Relaxed structures from a DFT study of an O vacancy near the interface of nitrided SiO2 on 4H-SiC(11-20)

They can include metastable forms and reference structures, such as a clean host or a free molecule. Learned potentials proposed many of the starting structures, and made any amorphous part.

A periodic cell (C136H8N24O119Si214, charge -2), relaxed in HSE06:
501
Lattice="10.6618 10.0772 0 -10.6618 10.0772 0 0.2082 1.0451 27.3764" pbc="T T T"
Si -8.029 10.246 0.62
Si 2.633 10.246 0.622
C -7.94 12.207 0.583
C 2.721 12.207 0.584
Si 0.949 2.881 0.66
Si -0.71 5.387 0.698
Si -4.462 7.814 0.733
Si 6.2 7.815 0.735
C -4.359 9.688 0.719
C 6.302 9.689 0.722
Si -2.649 10.482 0.743
Si 8.012 10.481 0.746
Si 0.948 12.959 0.661
Si -0.711 15.465 0.693
Si 4.591 5.283 0.804
Si 0.94 7.842 0.791
Si -4.4 12.929 0.805
Si 6.26 12.928 0.806
Si 4.59 15.359 0.804
Si 0.939 17.919 0.79
N -4.452 4.601 0.918
N 0.875 4.643 0.87
N -6.032 7.033 0.927
N 4.63 7.034 0.929
N -0.645 7.134 0.917
N -9.655 9.604 0.87
N 1.007 9.603 0.871
N -2.816 12.228 0.929
N 7.845 12.228 0.93
N -4.451 14.68 0.917
N 0.874 14.72 0.869
N -0.646 17.212 0.916
C 0.038 2.126 2.146
C -1.728 4.666 2.134
C -7.042 9.656 2.14
C 3.62 9.656 2.142
C 0.038 12.203 2.147
C -1.728 14.744 2.132
Si 0.075 0.236 2.189
Si -1.754 2.775 2.193
C 3.581 4.639 2.236
Si -3.498 5.281 2.216
Si 1.818 5.271 2.221
C -3.452 7.168 2.165
C 1.88 7.151 2.233
C 7.209 7.169 2.168
Si -7.012 7.749 2.226
Si 3.651 7.749 2.228
Si -1.677 7.796 2.197
C -1.698 9.699 2.165
C 8.963 9.699 2.167
Si -5.286 10.338 2.217
Si 0.076 10.314 2.19
Si 5.376 10.338 2.221
Si -7.082 12.819 2.22
Si 3.579 12.819 2.222
Si -1.753 12.853 2.192
C 3.58 14.716 2.237
Si 1.816 15.348 2.221
Si -3.498 15.359 2.216
C 1.878 17.228 2.232
Si -1.678 17.873 2.197
C -5.319 12.22 2.26
C 5.342 12.22 2.262
Si 0.915 2.749 3.736
Si -0.84 5.281 3.737
Si -4.361 7.795 3.745
C -9.724 9.684 3.75
C -4.374 9.688 3.736
C 6.287 9.688 3.741
Si -7.944 10.293 3.724
Si -2.592 10.324 3.745
Si 2.72 10.292 3.727
Si 8.068 10.323 3.747
C -7.972 12.192 3.736
C 2.69 12.192 3.738
Si 0.916 12.827 3.737
Si -0.841 15.358 3.737
C 0.934 4.642 3.757
C -4.378 4.658 3.77
Si 4.495 5.272 3.777
C -6.141 7.172 3.777
C -0.827 7.181 3.758
C 4.521 7.173 3.78
Si 0.961 7.791 3.768
Si 6.302 7.796 3.752
C 0.939 9.684 3.751
C -2.6 12.226 3.758
C 8.061 12.226 3.759
Si -4.391 12.842 3.776
Si 6.269 12.841 3.778
C -4.377 14.736 3.768
C 0.933 14.72 3.758
Si 4.494 15.349 3.778
C -0.829 17.259 3.758
Si 0.959 17.868 3.768
Si 0.058 0.237 5.294
C 0.046 2.131 5.279
Si -1.726 2.759 5.3
C -1.724 4.648 5.277
C 3.604 4.638 5.296
Si -3.498 5.28 5.301
Si 1.828 5.271 5.295
C -3.482 7.174 5.28
C 1.846 7.168 5.293
C 7.178 7.176 5.289
Si -7.041 7.793 5.302
Si -1.709 7.798 5.295
Si 3.625 7.794 5.308
C -7.048 9.683 5.268
C -1.716 9.686 5.28
C 3.615 9.683 5.272
C 8.944 9.687 5.281
Si -5.269 10.314 5.28
Si 0.061 10.314 5.295
Si 5.394 10.312 5.288
C -5.283 12.208 5.29
C 0.048 12.208 5.281
C 5.378 12.208 5.295
Si -7.064 12.825 5.285
Si -1.724 12.837 5.298
Si 3.598 12.824 5.288
C -1.723 14.726 5.275
C 3.603 14.714 5.298
Si 1.826 15.348 5.297
Si -3.497 15.359 5.302
C 1.844 17.245 5.294
Si -1.711 17.875 5.298
Si 0.938 2.754 6.823
C -4.39 4.646 6.828
C 0.942 4.643 6.823
Si -0.83 5.278 6.822
Si 4.499 5.274 6.835
C -6.155 7.169 6.831
C -0.819 7.171 6.82
C 4.509 7.17 6.837
Si -4.379 7.795 6.818
Si 0.957 7.794 6.831
Si 6.285 7.795 6.838
C -9.716 9.683 6.828
C -4.384 9.682 6.809
C 0.949 9.683 6.829
C 6.278 9.684 6.819
Si -7.942 10.314 6.82
Si -2.607 10.317 6.822
Si 2.724 10.313 6.827
Si 8.053 10.316 6.827
C -7.949 12.207 6.819
C -2.616 12.21 6.825
C 2.714 12.206 6.824
C 8.044 12.212 6.827
Si -4.393 12.836 6.827
Si 0.939 12.832 6.826
Si 6.267 12.834 6.832
C -4.387 14.725 6.825
C 0.94 14.72 6.826
Si 4.495 15.35 6.836
Si -0.833 15.356 6.825
C -0.825 17.249 6.821
Si 0.949 17.87 6.831
C -3.484 7.17 8.341
Si -5.277 10.314 8.347
C -5.286 12.205 8.341
C 0.047 2.131 8.352
Si -1.729 2.755 8.369
C -1.724 4.645 8.351
C 3.607 4.645 8.357
Si -3.498 5.279 8.363
Si 1.834 5.276 8.361
C 1.851 7.17 8.352
C 7.173 7.172 8.367
Si -7.049 7.794 8.369
Si -1.708 7.794 8.356
Si 3.628 7.795 8.384
C -7.053 9.684 8.352
C -1.715 9.682 8.35
C 3.613 9.685 8.36
C 8.943 9.686 8.353
Si 0.061 10.314 8.376
Si 5.391 10.314 8.365
C 0.05 12.206 8.354
C 5.377 12.21 8.353
Si -7.058 12.833 8.365
Si -1.727 12.833 8.368
Si 3.602 12.831 8.373
C -1.724 14.72 8.351
C 3.603 14.721 8.362
Si -3.498 15.355 8.368
Si 1.826 15.352 8.368
C 1.842 17.247 8.353
Si -1.714 17.87 8.366
Si 0.054 20.391 8.376
Si 0.93 2.753 9.897
C 0.938 4.644 9.884
C -4.392 4.653 9.89
Si -0.835 5.276 9.892
Si 4.508 5.278 9.898
C -6.153 7.173 9.899
C -0.808 7.168 9.877
C 4.527 7.174 9.912
Si -4.375 7.792 9.877
Si 0.976 7.793 9.894
Si 6.303 7.795 9.94
C -9.717 9.684 9.915
C -4.381 9.673 9.862
C 0.952 9.681 9.915
C 6.28 9.688 9.885
Si -7.945 10.312 9.903
Si -2.606 10.312 9.891
Si 2.73 10.309 9.916
Si 8.055 10.316 9.903
C -7.956 12.208 9.898
C -2.622 12.201 9.893
C 2.708 12.207 9.909
C 8.038 12.216 9.898
Si -4.399 12.828 9.88
Si 0.93 12.829 9.903
Si 6.261 12.841 9.89
C -4.39 14.711 9.879
C 0.933 14.717 9.891
Si -0.846 15.352 9.904
Si 4.492 15.355 9.901
C -0.819 17.247 9.876
Si 0.948 17.868 9.895
C 0.04 2.136 11.425
Si -1.745 2.755 11.45
C -1.738 4.649 11.427
C 3.616 4.654 11.415
Si -3.516 5.285 11.431
Si 1.846 5.275 11.412
C -3.479 7.178 11.398
C 1.884 7.177 11.405
Si -7.048 7.789 11.445
Si -1.689 7.793 11.41
C -7.055 9.682 11.436
C -1.717 9.678 11.42
C 3.618 9.694 11.45
C 8.938 9.697 11.425
Si -5.272 10.301 11.39
Si 5.404 10.327 11.429
C -5.296 12.181 11.38
C 0.039 12.197 11.426
C 5.371 12.239 11.406
Si -7.065 12.838 11.439
C -1.744 14.702 11.426
C 3.604 14.737 11.429
Si -3.518 15.341 11.439
Si 1.812 15.346 11.436
C -3.453 17.226 11.441
C 1.836 17.253 11.414
Si -1.698 17.872 11.436
Si 3.695 7.792 11.488
Si 0.059 10.304 11.47
Si -1.746 12.818 11.452
Si 3.587 12.845 11.454
Si 0.046 20.388 11.474
C 0.939 4.638 12.945
Si -0.809 5.288 12.934
C -0.756 7.171 12.932
C -4.37 9.675 12.928
C 6.287 9.739 12.936
Si -4.423 12.798 12.931
C -4.437 14.628 12.935
C -0.796 17.251 12.935
Si 0.902 2.741 12.984
Si 4.508 5.285 12.977
C -6.113 7.17 13.001
C 4.652 7.164 13.049
Si -4.346 7.788 12.953
Si 1.021 7.786 12.955
Si -7.96 10.334 12.979
Si -2.591 10.285 12.983
Si 2.712 10.337 12.993
Si 8.063 10.324 12.998
C -7.992 12.22 13.01
C -2.651 12.167 13
C 2.658 12.223 13.028
C 8.02 12.24 13.008
Si 0.878 12.802 13
Si 6.245 12.854 12.965
C 0.905 14.699 12.96
C 6.251 14.748 13.005
Si -0.859 15.368 12.965
Si 4.454 15.368 12.998
Si 0.952 17.872 12.979
C 0.956 9.671 13.063
C 0.952 19.771 13.063
Si 6.621 7.746 13.17
N -3.33 7.137 14.243
N 2.046 7.106 14.209
N -5.446 12.184 14.22
N 5.215 12.245 14.248
N 2.005 17.194 14.213
N -0.049 2.07 14.309
N 3.494 4.612 14.282
N -1.65 9.568 14.32
N 9.047 9.754 14.325
Si -5.323 10.437 14.343
Si 5.349 10.47 14.332
N -0.099 12.062 14.291
N 3.45 14.715 14.305
Si -3.468 15.457 14.34
Si -3.416 5.384 14.438
Si 1.902 5.375 14.376
Si -1.718 7.814 14.4
Si -7.01 12.945 14.437
Si 1.809 15.466 14.414
Si -1.875 18.05 14.351
Si -1.654 2.778 14.497
C -1.659 4.682 14.518
Si -7.093 7.819 14.453
Si 3.635 7.817 14.451
C -7.019 9.681 14.453
C 3.655 9.689 14.458
Si -0.067 10.328 14.539
Si -1.689 12.835 14.499
Si 3.631 12.967 14.456
C -1.708 14.689 14.489
Si -0.043 20.469 14.551
H -7.529 10.043 15.354
H 3.146 10.034 15.366
O -4.335 10.087 15.567
O 6.305 10.105 15.58
O 0.925 5.171 15.691
O -1.014 7.119 15.717
O -4.265 14.991 15.718
O 0.801 15.32 15.684
N -1.422 17.247 15.732
O -4.183 4.952 15.797
H -2.262 12.292 15.75
H 8.434 12.373 15.77
Si -0.671 5.513 15.876
O -6.496 7.332 15.888
O 4.16 7.355 15.922
Si -0.857 15.699 15.861
O -7.502 12.602 15.973
O 3.145 12.61 15.993
O 0.427 9.91 16.073
O 0.489 20.048 16.07
O 4.143 4.696 17.113
Si -4.293 10.009 17.146
O 4.16 14.769 17.106
Si -4.924 15.13 17.149
Si 6.373 10.031 17.154
Si 5.737 15.142 17.204
O -1.099 5.087 17.384
Si -6.046 7.599 17.407
Si 4.647 7.596 17.432
Si -7.324 13.408 17.381
Si 3.331 13.416 17.398
O -1.151 15.073 17.369
O -5.552 9.121 17.619
O -2.922 9.326 17.597
O 7.759 9.398 17.603
O -4.838 6.578 17.749
O 5.841 6.554 17.732
O 5.144 9.117 17.657
Si 0.529 9.979 17.698
O 6.373 11.515 17.746
Si 0.53 20.06 17.695
O -4.263 11.479 17.758
O 1.906 3.574 18.064
O 0.432 11.521 18.134
O 1.905 13.673 18.081
O 0.399 1.444 18.156
O -4.258 14.078 18.182
O 6.403 14.1 18.237
O -8.719 9.431 18.271
O 1.932 9.397 18.258
O 3.451 7.332 18.492
O -6.442 12.59 18.48
O 4.212 12.619 18.514
O 3.413 17.407 18.451
O -0.603 9.178 18.556
O -0.586 19.25 18.56
Si -4.835 12.66 18.666
Si 5.82 12.667 18.694
Si -0.818 15.092 18.923
Si 0.947 2.678 19.004
Si -0.781 5.042 18.959
Si -2.15 9.303 19.002
Si 8.526 9.296 18.997
Si 0.943 12.763 19.006
O 0.441 6.052 19.317
Si -7.937 8.492 19.328
Si 2.741 8.502 19.338
O 0.407 16.107 19.292
O -0.34 3.56 19.419
O -0.35 13.62 19.433
O -2.763 8.048 19.814
O -2.768 18.113 19.786
O -2.036 5.515 19.88
O -2.411 10.608 19.936
O -2.057 15.565 19.881
O 8.269 10.589 19.961
O -6.741 9.29 20.069
O 3.91 9.339 20.072
O -4.36 12.437 20.183
O 6.314 12.424 20.199
O -8.864 12.29 20.298
O 1.8 12.275 20.291
O 1.792 7.902 20.511
O 1.773 17.956 20.488
Si 0.664 6.784 20.742
Si 0.638 16.839 20.711
Si -2.237 16.934 20.734
Si -2.221 6.873 20.759
Si -3.475 11.314 20.934
Si 7.202 11.299 20.946
O -0.756 7.395 21.239
O -0.773 17.457 21.223
O -4.539 10.183 21.431
O 6.127 10.181 21.448
Si -6.114 9.789 21.458
Si 4.548 9.805 21.469
O -6.938 11.12 21.822
O 3.731 11.136 21.849
Si -8.318 11.932 21.752
Si 2.344 11.937 21.752
O 1.031 5.709 21.905
O 1.019 15.777 21.886
O -3.19 6.623 22.022
O -3.206 16.705 22.006
O -2.636 12.066 22.104
O 8.037 12.061 22.115
O -6.346 8.612 22.543
O 4.31 8.614 22.538
O -9.489 11.074 22.486
O 1.173 11.075 22.485
O -7.99 13.246 22.647
O 2.66 13.257 22.642
O -0.989 4.127 22.666
O -0.996 14.203 22.669
O -3.674 14.315 22.948
Si -2.348 3.285 23.04
Si -2.357 13.366 23.034
O 6.997 14.312 22.953
Si 0.18 5.161 23.17
Si 0.173 15.243 23.158
Si -3.816 5.815 23.288
Si -3.821 15.898 23.276
O 5.307 6.335 23.549
O -5.351 6.33 23.551
Si -5.721 7.904 23.843
Si 4.937 7.908 23.84
O -0.47 6.371 23.994
O -0.473 16.455 23.983
O -4.266 8.54 24.076
O 6.388 8.549 24.077
Si -9.641 10.861 24.078
Si 1.017 10.867 24.077
Si 2.324 3.399 24.206
O 1.206 4.545 24.244
Si 2.316 13.486 24.203
O 1.201 14.634 24.239
O -0.532 10.745 24.446
O -8.762 9.603 24.539
O 1.894 9.609 24.542
O 10.135 10.741 24.452
O -2.11 12.862 24.561
O 8.567 12.864 24.567
O -2.963 6.002 24.662
O -2.965 16.085 24.651
O -9.01 12.148 24.83
O 1.644 12.156 24.827
O -3.103 10.522 25.033
O 7.561 10.526 25.033
Si -1.558 6.667 25.127
O -6.662 8.241 25.13
O 3.994 8.244 25.126
O -1.773 8.265 25.066
O -7.064 13.833 25.114
O 3.591 13.838 25.113
Si -1.559 16.748 25.118
O -1.777 18.346 25.064
Si -3.229 8.936 25.217
Si 7.43 8.94 25.217
Si -1.779 11.422 25.2
Si 8.888 11.421 25.204
Si -7.818 9.184 25.779
Si 2.841 9.188 25.779
O -1.123 6.134 26.592
O -3.754 8.405 26.641
O 6.907 8.409 26.641
O -7.275 10.496 26.628
O 3.386 10.498 26.629
Si -6.619 14.074 26.645
Si 4.04 14.074 26.644
O -1.122 16.214 26.584
H 0.421 3.621 26.797
O 1.887 8.38 26.805
O -1.505 11.416 26.785
O 9.158 11.414 26.79
H 0.421 13.697 26.797
O 1.888 18.456 26.805
O 4.115 5.621 26.87
O -5.07 13.553 26.851
O 5.59 13.554 26.852
O 4.114 15.699 26.87
H -4.69 11.078 27.205
H 5.971 11.079 27.209
